First-principles data

B2 CoFe, (110) facet, 7.9 Å thick film; vdW-DF; vacuum work function: 4.44 eV
PbGeCTe [P3m1], sheet, layer number N = 1; rev-vdW-DF2 (remark: doubtful); vacuum work function: 4.16 eV